Crystal  Space group  System  Method  Remark  Principal ¹⁹F hyperfine value (smallest in size) [MHz]  Principal ¹⁹F hyperfine value (middle in size) [MHz]  Principal ¹⁹F hyperfine value (largest in size) [MHz]  Core-polarization part of the isotropic ¹⁹F hyperfine coupling [MHz]
4H-SiC  P63mc  Be on Si's site next to F on C's site, 4H polytype, charge 0, spin 1/2, on the hexagonal site of Si and the quasi-cubic site of C, about C1 symmetry, nucleus: F with 2 Si at 1.85 Å, part of the defect, 2.58 Å from the atom with the most spin  HSE06  this charge is never the stable one; in a test radical the isotropic part was over 25% off the all-electron value  1382  1389  1561  -8.68
baddeleyite (ZrO2)  -  F atom occupying an O lattice site neighboring a Ga atom occupying a Zr lattice site, charge +1, spin 1/2, on the O site with 3 Zr at a mean 2.09 Å, about C1 symmetry, nucleus: F with 2 Zr at 2.10 to 2.12 Å and 1 Ga at 2.40 Å, part of the defect, 2.78 Å from the atom with the most spin  HSE06  a lower, rearranged state exists; in a test radical the isotropic part was over 25% off the all-electron value  5.20  -7.09  -7.65  -0.83